CrZn2Al8 (C2/m) | DFT-r2SCAN | V/N: 15.4 Å³ per atom
Zr2Zn2In intermetallic (No. 127) | DFT-r2SCAN | bare Drude plasma energy: 2.69 eV | minimum principal-axis bare plasma energy ħω_p,min: 2.36 eV | first (lowest) plasmon energy: 6.21 eV | solar absorptivity of the opaque material: 45 % | luminous transmittance of a 10 nm thick film: 23 % | hyperbolic bandwidth: 0.00 eV
KEu(CO3)2 (No. 15) | DFT-r2SCAN | effective density of states at the valence band edge at 300 K: 8e+19 cm^-3 | splitting between the top valence band and the next same-spin band: 0.05 eV | magnitude of the VBM offset between spin channels: 0.30 eV
Y4CTe2S (No. 10) | DFT-r2SCAN | theoretical band-gap energy: 0.00 eV